Computed values

According to optB88-vdW//rev-vdW-DF2, C2 on CHC/Rh(211) at a precoverage of 3.7 CHC/nm² (surface cell area 1.07 nm²) (remark: the same calculation in rev-vdW-DF2 missed its lab check on clean surfaces) has an energy of formation from CH₄(g) and H₂(g) of 3.70 eV and a change in adsorption energy relative to the clean surface (positive = weaker binding) of 1.13 eV.